DFT results

- amorphous Hf0.58Si0.25Nb0.17O2.085: r2SCAN+rVV10 (remark: a learned potential made the glass) electronic dielectric constant 3.73, ε(0) 14.5
- amorphous Hf0.34Ti0.27La0.21Ba0.18O1.715: r2SCAN with HSE06's shift (remark: a learned potential made the glass) calculated E_Tauc 4.594 eV, optical constant n at 633 nm 2.052
- amorphous S29Sb34Se37: r2SCAN+rVV10 (remark: a learned potential made the glass) harmonic specific heat at 100 K 0.217 J/(g K), harmonic specific heat at 150 K 0.258 J/(g K), harmonic specific heat at 200 K 0.278 J/(g K), harmonic specific heat at 250 K 0.289 J/(g K), harmonic specific heat at room temperature 0.295 J/(g K), harmonic specific heat at 400 K 0.302 J/(g K)
- amorphous O0.4545Hf0.1818Si0.1818N0.1818, Mn-for-Si substitution, mean over sites: hybrid DFT (HSE06) (remark: this method missed its lab check in oxides; a learned potential made the glass; only 1 of 6 sites gave a value) vertical (Franck–Condon) 0 → +1 transition level above the VBM -0.24 eV, vertical trap depth below the conduction band edge for q = 0 → +1 4.51 eV